Calculated properties

Q: What does r²SCAN give for the (100) WPt2Ni surface (space group I4/mmm, No. 139) (7.6 Å thin film)?
A: The workfunction is 5.4 eV.

Task: estimate the GGA-PBEsol result for MnFe3Co3 (space group Fmm2, No. 42).
Answer: ΔHf 0.1 eV atom⁻¹

Q: What does r2SCAN+rVV10 give for a neutral Si vacancy defect in Nb5Fe4Si4 (space group I4/m, No. 87) (26-atom simulation cell, with respect to the elemental phases) (remark: doubtful: it includes the strain energy of another functional's geometry)?
A: The energy of formation is 1.6 eV.

Q: What does BEEF-vdW give for Ni6CoPt (space group P-6m2, No. 187)?
A: The ΔHf is 0.0 eV atom⁻¹.

Task: estimate the GGA-PBEsol result for Ru substituting for Ir in BaIrRhCu (space group R3m, No. 160) (1 of 8 replaced) (remark: doubtful).
Answer: total spin moment per cell 5.104 μB

Q: What does TPSSh give for a neutral Si-on-Ge antisite (next to 1 Ge, 2 Si and 1 Sn) in SnGe2Si13 (space group Cm) (32-atom cell)?
A: The calculated largest gap near EF is 0.697 eV and the calculated electronic gap between occupied and empty levels is 0.697 eV.

Q: What does OFR2 give for the (010) MgZnTe2 surface (space group Pna2_1, No. 33) (17.7 Å thin film)?
A: The ionization potential is 5.5 eV.

Q: What does HSE06 give for Ba4N2ClI (space group C2/m)?
A: The calculated Eg is 2.0 eV.

Q: What does r2SCAN+D3(BJ) give for the (10-10) surface plane of SrZnO2 (strontium zinc oxide) (space group P3_121, No. 152) (11.4 Å thin film)?
A: The E_vac − E_CBM is 2.0 eV.

Q: What does GGA-PBEsol give for K3MgZn2As3O12 (space group C2, No. 5)?
A: The ΔHf is -1.7 eV atom⁻¹.

Q: What does GGA-PBEsol give for Ru5Ir4 (space group I4/mmm, No. 139)?
A: The bulk elastic modulus is 366 GPa.

Task: estimate the r²SCAN result for the (10-10) La2Zn3Al6 surface (space group P-62m, No. 189) (6.7 Å thin film).
Answer: surface formation energy 1.3 J m-2

Task: estimate the HSE06 result for In7SnAs5Sb (space group P1, No. 1) (distant dopant pair).
Answer: calculated electronic gap between occupied and empty levels 0.000 eV

Task: estimate the LDA result for the (0001) TaIr3 surface (space group R-3m, No. 166) (11.1 Å thin film).
Answer: workfunction 5.2 eV

Q: What does r²SCAN give for the (010) surface of Ga2BP3 (space group Cm) (5.4 Å film) (remark: doubtful)?
A: The workfunction is 5.7 eV.

Q: What does HSE06 give for Sc substituting for Ti (site 1 of 3) in HfTi3C2As2 (space group P3m1, No. 156) (1 of 12 replaced)?
A: The substitution energy E_sub is 0.3 eV.